Computed values

| crystal | system | method | remark | energy relative to the wurtzite phase [meV per formula unit] |
|---|---|---|---|---|
| rock salt-type AlN:B (8.33% of cations) | stress-free, one quasi-random Al44B4N48 cell | HSE06 on r2SCAN+rVV10 geometries | the same calculation in r2SCAN+rVV10 missed its lab check | 372.6 |